DFT results

We ran HSE06 on Cd3Mg5S6Se2 (P3m1) and found that its E_form is -1.22 eV per atom.